Task: estimate the DFT-PBE result for a 2D sheet of ordered ZrSeTe₀.₂₅S₀.₇₅ (remark: doubtful: the cell and its end members may not have kept one structure).
Answer: alloy formation energy referenced to the corresponding ZrSeTe and ZrSeS sheets 2.813 meV per atom